Computed values

With RPBE ΔSCF on r²SCAN+rVV10 geometries, we obtain for a surface Ta atom (bonded to H and 10 Ta, and to O of the adsorbate; 0.1 Å above the adsorbate-free surface's top heavy atom) beside reacted iPrOH (split into C3H7O (on Ta) and H (on Ta)) on bare Ta(110) slab (surface coverage 0.81 nm⁻²) (remark: other products may be lower) a Ta 4f7/2 BE (vs. EF, one-point calibration to experiment) of 22.22 eV and a ΔEB(Ta 4f7/2) relative to the substrate line of 0.65 eV. Calculations on a surface Ta atom (bonded to 5 N, and to 2 C of the adsorbate; 0.1 Å below the adsorbate-free surface's top heavy atom; one of 2 alike) beside intact adsorbed dicobalt hexacarbonyl tert-butylacetylene on distorted form of the adsorbate-free c-TaN(100) surface (surface coverage 0.65 nm⁻²) with RPBE ΔSCF on r²SCAN+rVV10 geometries (remark: its lab check passed, but had no case like this; the thin slab distorts; the surface is metastable, as it has a lower form; a lower magnetic state wasn't used; partly dissociated, with a bond stretched by over 18%; the slab is probably too thin, so it may be 0.4 eV off; its calibration, in a metal, may not carry over) yield a Ta 4f7/2 BE (vs. EF, one-point calibration to experiment) of 23.79 eV.